{"compound": "near-interfacial O_i defect in an a-HfO2/a-SiO2 stack", "system": "within amorphous HfO2, 0.3 Å off interface 2, attached to 2 O in charge state q = +2, to 1 Hf and 1 Si in charge state q = -2", "method": "HSE06", "remark": "one site in one model; the defect moves or rebonds away from this site", "net spin moment (charge state -1) [μB]": 1, "length of the O atom's shortest bond, to Si (charge state -1) [Å]": 1.624, "intrinsic atomic orbital (IAO) charge of the O atom (charge state -1) [e]": -0.86, "largest Hirshfeld spin of one atom, on O (charge state -1) [μB]": 0.89}
{"compound": "threefold-coordinated C atom with one dangling bond and three Si neighbours, near the interface between SiO2 and the polar (0001) and (000-1) faces of 4H-SiC (model no. 2)", "system": "depth 1.0 Å in the 4H-SiC, SiO2 on C-face (000-1), interface 2", "method": "HSE06", "remark": "one site in one model", "net spin moment (charge state 0) [μB]": 1, "length of the C atom's shortest bond, to Si (charge state 0) [Å]": 1.843, "intrinsic atomic orbital (IAO) charge of the C atom (charge state 0) [e]": -0.84, "largest Hirshfeld spin of one atom, on C (charge state 0) [μB]": 0.59}
{"compound": "vacant O site with 2 of the surrounding O atoms replaced by 2 N near the SiO2/InGaZnO4 interface (both amorphous, model 2)", "system": "at a depth of 0.5 Å in amorphous InGaZnO4 from interface 2", "method": "HSE06", "remark": "one site in one model; the defect moves or rebonds away from this site", "net spin moment (charge state +4) [μB]": 0.00}
{"compound": "oxygen-vacancy–nitrogen complex near the interface of an amorphous HfO2 film on amorphous InGa3Zn2O8", "system": "at a depth of 1.0 Å in amorphous HfO2 from interface 1", "method": "HSE06", "remark": "one site in one model", "net spin moment (charge state +3) [μB]": 0.00, "length of the N atom's shortest bond, to O (charge state +3) [Å]": 1.424, "intrinsic atomic orbital (IAO) charge of the N atom (charge state +3) [e]": -0.25}
{"compound": "interstitial O near the interface of amorphous HfO2 on amorphous InGaZnO4", "system": "1.8 Å into the amorphous HfO2 from interface 1, bonded to 3 Hf at charge +2, bonded to 1 Ga + 2 Hf + 1 In at charge -2", "method": "HSE06", "remark": "one site in one model; the defect moves or rebonds away from this site", "net spin moment (charge state 0) [μB]": 0.00, "length of the O atom's shortest bond, to Hf (charge state 0) [Å]": 2.076, "intrinsic atomic orbital (IAO) charge of the O atom (charge state 0) [e]": -0.80}
{"compound": "Ga_Hf defect near the interface between amorphous HfO2 and the amorphous InGaZn4O7 beneath it", "system": "distance to interface 1 = 3.8 Å, in a-HfO2, O coordination number 7", "method": "HSE06", "remark": "one site in one model", "net spin moment (charge state 0) [μB]": 1, "length of the Ga atom's shortest bond, to O (charge state 0) [Å]": 1.761, "intrinsic atomic orbital (IAO) charge of the Ga atom (charge state 0) [e]": 1.07, "largest Hirshfeld spin of one atom, on O (charge state 0) [μB]": 0.65}
{"compound": "regular Si-Si bond with added Cl near the SiO2/Si(001) interface (model 2)", "system": "depth in Si = 1.9 Å, relative to interface 1", "method": "HSE06", "remark": "one site in one model; the defect moves or rebonds away from this site", "net spin moment (charge state +1) [μB]": 0.00, "length of the Cl atom's shortest bond, to Si (charge state +1) [Å]": 2.247, "intrinsic atomic orbital (IAO) charge of the Cl atom (charge state +1) [e]": -0.14}
{"compound": "O vacancy near the amorphous Al2O3/amorphous In3GaZn2O8 interface", "system": "distance to interface 1 = 3.3 Å, in a-Al2O3, Al coordination number 4", "method": "HSE06", "remark": "one site in one model", "net spin moment (charge state 0) [μB]": 0.00, "shortest distance across the vacancy, Al-Al (charge state 0) [Å]": 2.69}
{"compound": "Ru-for-W substitution in a freestanding 2H-phase WS2 monolayer", "method": "HSE06", "remark": "such sites, shapes and spins missed their lab check", "net spin moment (charge +2) [μB]": 0.0, "distance from the Ru atom to its nearest neighbour, S (charge +2) [Å]": 2.37, "Bader charge of the Ru atom (charge +2) [e]": 0.52, "net spin moment (charge +1) [μB]": 1, "distance from the Ru atom to its nearest neighbour, S (charge +1) [Å]": 2.33, "Bader charge of the Ru atom (charge +1) [e]": 0.55}
{"compound": "B-for-Te substitution in a freestanding 2H-phase MoTe2 monolayer", "method": "HSE06", "remark": "such sites, shapes and spins missed their lab check", "net spin moment (charge +1) [μB]": 0.0, "distance from the B atom to its nearest neighbour, Mo (charge +1) [Å]": 2.05, "Bader charge of the B atom (charge +1) [e]": -0.48, "net spin moment (charge 0) [μB]": 1, "distance from the B atom to its nearest neighbour, Mo (charge 0) [Å]": 2.08, "Bader charge of the B atom (charge 0) [e]": -0.46}
{"compound": "an O vacancy with added H near the interface of amorphous Al2O3 on amorphous InGa3Zn2O8", "system": "1.2 Å into the amorphous Al2O3 from interface 1", "method": "HSE06", "remark": "one site in one model", "net spin moment (charge state +1) [μB]": 0.00, "length of the H atom's shortest bond, to Ga (charge state +1) [Å]": 1.561, "intrinsic atomic orbital (IAO) charge of the H atom (charge state +1) [e]": -0.18}
{"compound": "near-interfacial O_i defect in an a-Al2O3/a-InGaZnO4 stack", "system": "5.0 Å from interface 2 in a-Al2O3, coordinated by 2 Al and 1 O in the 0 charge state and by 3 Al in the -2 charge state", "method": "HSE06", "remark": "one site in one model", "net spin moment (charge state 0) [μB]": 0.00, "length of the O atom's shortest bond, to O (charge state 0) [Å]": 1.437, "intrinsic atomic orbital (IAO) charge of the O atom (charge state 0) [e]": -0.43}